* CuV2O4 [Fd-3m]: r2SCAN+rVV10 (remark: not the ground state) E_f -2.20 eV/atom
* Ge4Ni2Pd [R-3m, No. 166]: RPA@r2SCAN E_f -0.20 eV/atom
* Cl6Rb2Se [Fm-3m, No. 225]: DFT-PBEsol E_f -1.23 eV/atom
* Ta2NbCN2 [Ama2]: SevenNet-l3i5 (machine-learned potential) E_f -0.85 eV/atom